LiHg₄Po₅(101) (No. 82) | r2SCAN+rVV10 | surface energy σ: 0.19 J m-2
LuRhBi (F-43m), (110) surface | r2SCAN+rVV10 | surface energy σ: 1.34 J m-2
BeInF3 (Pbca), (010) surface | r2SCAN+rVV10 | surface energy σ: 0.31 J m-2
YZnAsO(10-14) (No. 166) | r²SCAN | surface energy σ: 0.53 J m-2
Ce2MoN3 (Immm), (101) surface | r2SCAN+rVV10 | surface energy σ: 1.92 J m-2
CaMgNi4 (F-43m), (111) surface, another cut | r²SCAN | surface energy σ: 1.52 J m-2
ordered Ba₀.₅Sr₀.₅Pd(111) (No. 225) | r²SCAN | surface energy σ: 0.65 J m-2
Ca₆GaBiO₂ (calcium gallium bismuth oxide) (No. 225), (211)-oriented surface | r²SCAN | surface energy σ: 0.85 J m-2
Co₃Si (cobalt silicide) (No. 221), (100)-oriented surface | PBE | surface energy σ: 2.16 J m-2
ThPtInGe₂ (thorium platinum indium germanide) (No. 107), (110)-oriented surface | r2SCAN+rVV10 | surface energy σ: 0.83 J m-2
Pt2HfAl (P63/mmc), (10-10) surface | r2SCAN+rVV10 | surface energy σ: 2.43 J m-2
CsW2P2 (I4/mmm), (001) surface, another cut | PBE | surface energy σ: 0.72 J m-2
Ba₃ScPo₂Se₃(10-10) (No. 193) | r2SCAN+rVV10 | surface energy σ: 0.48 J m-2
PaOs₃ intermetallic (No. 221), (221)-oriented surface | PBE | surface energy σ: 1.92 J m-2
YRu intermetallic (No. 221), (110)-oriented surface | PBE | surface energy σ: 1.50 J m-2
LaBN₂(010) (No. 36) | r2SCAN+rVV10 | surface energy σ: 1.44 J m-2